We ran DFT (r2SCAN) on an O atom (bonded to 1 In, 1 Ga and 1 Zn; 2.93 Å from the defect) at an O vacancy holding two H (charge +2; as one H on metal and a hydroxyl; the missing O was bonded to 3 In; nearest metals In at 2.0 Å, In at 2.1 Å, In at 2.3 Å, Zn at 3.1 Å and In at 3.2 Å) in glassy InGaZnO4 (remark: not checked against measurements; a learned potential made the glass; without the cell's charged background, about 0.2 eV higher per unit of positive charge; with the core hole its sign may differ) and found that its initial-state O 1s binding-energy shift (relative to its element's mean in the defect-free film) is 0.14 eV and its initial-state O 1s binding-energy shift (relative to the same atom without the defect) is 0.14 eV. We ran DFT (r2SCAN) on an O atom (bonded to 2 In, 1 Ga and 1 Zn; 3.35 Å from the defect) at an O vacancy holding one H (charge +1; as H on metal; the missing O was bonded to 1 In, 1 Ga and 1 Zn; nearest metals Zn at 1.7 Å, In at 2.1 Å, Ga at 2.5 Å, Ga at 3.0 Å and Zn at 3.6 Å) in amorphous oxide with a metal composition of In:Ga:Zn = 2:1:1 (remark: not checked against measurements; a learned potential made the glass; includes a lasting rearrangement of the glass; without the cell's charged background, about 0.2 eV higher per unit of positive charge; with the core hole its sign may differ) and found that its initial-state O 1s binding-energy shift (relative to its element's mean in the defect-free film) is 0.07 eV and its initial-state O 1s binding-energy shift (relative to the same atom without the defect) is -0.13 eV. We ran DFT (r2SCAN) on an O atom (bonded to 3 In and 1 Ga; 3.54 Å from the defect) at an O vacancy holding two H (charge +2; as one H on metal and a hydroxyl; the missing O was bonded to 4 In; nearest metals In at 2.1 Å, In at 2.2 Å, In at 2.3 Å, In at 2.3 Å and In at 3.4 Å) in amorphous In-Ga-Zn oxide (In:Ga:Zn = 10:1:1) (remark: not checked against measurements; a learned potential made the glass; without the cell's charged background, about 0.2 eV higher per unit of positive charge; with the core hole its sign may differ) and found that its initial-state O 1s binding-energy shift (relative to its element's mean in the defect-free film) is 0.54 eV and its initial-state O 1s binding-energy shift (relative to the same atom without the defect) is 0.07 eV.